Computed values

We ran TASK on BaSrCaF6 in Imm2 (remark: doubtful) and found that its hole mass (harmonic mean over directions) is 4.373 m_e.
We ran hybrid DFT (HSE06) on Mg2CdZn2Se5 in R3m (+1% biaxial strain in the (0001) plane) and found that its theoretical smallest direct gap is 2.191 eV.
When Nb8Hf in I4/mmm is calculated with DFT (r2SCAN) (remark: without LO-TO splitting), the top optical phonon is 218 cm-1.
We ran DFT-PBEsol on tetragonal AuSc₂LiO₂Te₂ in P-4m2 and found that its volume is 17.4 Å³/atom.
When tetragonal Zn₂Sr₃Ca in P4mm is calculated with SCAN, the density of states within about 0.2 eV of the Fermi level is 0.816 states/eV per atom.
When monoclinic Cu₂Te₂S in C2/m ((001)-plane biaxial strain: -1.5%) is calculated with SOGGA, the volume is 21.3 Å³/atom.
We ran DFT-PBEsol on tetragonal AgLaOSe in P4/nmm (under uniaxial strain of -1% in the [001] direction) (remark: doubtful) and found that its static permittivity is 21.8.
When rock salt NaBr in Fm-3m (under uniaxial strain of +1% in the [110] direction) is calculated with LDA+SOC, the hole mass (harmonic mean over directions) is 0.976 m_e.
We ran HSE06+BSE on rhombohedral Mg₂SSe in R-3m (under an applied pressure of 5 GPa) and found that its refractive index at 589 nm with excitons is 2.591.
We ran vdW-DF-cx on monoclinic Zr₂S₃Se in Pm and found that its theoretical band gap is 0.51 eV.
When rhombohedral Pb₄BeSSe₄ in R3m is calculated with optB88-vdW, the hole mass (harmonic mean over directions) is 0.621 m_e.
When Ca6Se3O2 in C2/m (+0.5% biaxial strain in the (001) plane) is calculated with DFT (r2SCAN) (remark: without LO-TO splitting), the top optical phonon is 307 cm-1.